LiCa₂LaTi₄O₁₂ (I4/mmm, #139) was studied in AM05 (remark: doubtful), where its average electron effective mass equals 0.54 m0.

Cd₂SSe (I2₁2₁2₁, #24) was studied in DFT (LDA), where its average electron effective mass equals 0.05 m0.

Zr₃HfO₈ (zirconium hafnium oxide) (Amm2, #38) (-3% uniaxial strain along [100], other dimensions held) was studied in DFT-PBE, where its average electron effective mass equals 0.88 m0.

Within DFT-PBEsol, a nanosheet of GaSe (gallium selenide) (+0.5% uniaxial strain along a shortest lattice vector) is found to have an average electron effective mass of 0.15 m0.

Al₅Sb₄As (I4̄, #82) was studied in DFT-PBE (remark: doubtful), where its average electron effective mass equals 0.08 m0.

Zn₄S₂SeTe (P1, #1) (P1 order with 58% unlike pairs) was studied in DFT-r2SCAN, where its average electron effective mass equals 0.15 m0.

WMoSe₂Te₂ (P6̄m2, #187) was studied in rSCAN, where its average electron effective mass equals 0.65 m0.

perovskite KZnF₃ (Pm3̄m, #221) (-2% uniaxial strain along [001]) was studied in rSCAN, where its average electron effective mass equals 0.46 m0.

Within DFT-PBE, LaYAl₂O₆ (lanthanum yttrium aluminum oxide) (P4/mmm, #123) is found to have an average electron effective mass of 0.51 m0.

K₂TiCl₆ (potassium titanium chloride) (P2₁/c, #14) was studied in DFT-PBEsol (remark: doubtful), where its average electron effective mass equals 2.49 m0.

In₂GaYN₄ (indium gallium yttrium nitride) (Pm, #6) was studied in rSCAN, where its average electron effective mass equals 0.14 m0.

InGa₂AlO₆ (indium gallium aluminum oxide) (R3, #146) was studied in DFT-r2SCAN, where its average electron effective mass equals 0.27 m0.